Calculated properties

Task: estimate the HSE06 result for the point defect Ta(i) in GaN (N↑ − N↓ equivalent to 0 μB at q = +3 and 1 μB at q = +2) (remark: the same atoms are lower as another defect; such energies were too low in their lab check).
Answer: vertical emission energy for radiative electron capture at charge state +3 0.38 eV, vertical optical ionization energy, electron to the conduction band, initial charge state +2 1.65 eV, vertical transition energy for radiative hole capture, initial charge state +2 1.57 eV and E_abs for hole photoemission to the valence band from q = +3 (vertical) 2.84 eV

Q: What does HSE06 give for B on Si's site next to C on N's site in beta-Si3N4 [P63/m] (on the N site with 3 Si neighbours at a mean 1.73 Å, net spin 1 μB at charge +1 and 0 μB at charge 0) (remark: such energies were too low in their lab check)?
A: The vertical emission energy for radiative electron capture at charge state +1 is 3.03 eV and the E_abs for hole photoemission to the valence band from q = +1 (vertical) is 2.74 eV.

Task: estimate the HSE06 result for the point defect Se(O) in β-Ga2O3 (at the O site with 3 Ga neighbors (average distance 1.91 Å), spin moment 0 μB in the +4 charge state and 1 μB in the +3 charge state, with the +4 charge state in a metastable structure) (remark: it has rearranged away from the named sites; one charge is never the lowest (negative U); an unsure charge correction; such energies were too low in their lab check).
Answer: vertical emission energy for radiative electron capture at charge state +4 0.63 eV